orthorhombic PbSn3Te3Se [Amm2, no. 38]
functional: HSE06
remark: doubtful: it includes the strain energy of another functional's geometry
mixing energy relative to PbSn3Te4 and PbSn3Se4 in the Cmmm structure: -0.535 meV/atom